Computed values

r²SCAN predicts that the (111) WMo surface in Fd-3m (terminated by Mo over W) has a tensile surface stress τ averaged over in-plane directions of 1.8 N/m.